DFT results

corundum-type Ta2Mg4O9 (P-3c1), Al(Mg), 4d (1/3, 2/3, z) with z = 0.31 by HSE06 (remark: further charges may be stable) -> emission width at 300 K (hole capture at charge 0) 0.76 eV
Cu2InAlSe4 (I-42m), Co on Cu's site by r2SCAN with HSE06 band edges (remark: further charges may be stable) -> emission width at 300 K (hole capture at charge 0) 0.22 eV
ErNaS2 (R-3m), Zr(Er) by r2SCAN with HSE06 band edges (remark: further charges may be stable) -> emission width at 300 K (hole capture at charge 0) 0.39 eV
BaCu2GeSe4 (P3121), Nd on Cu's site by r2SCAN+rVV10 with HSE06 band edges (remark: further charges may be stable) -> emission width at 300 K (hole capture at charge 0) 0.28 eV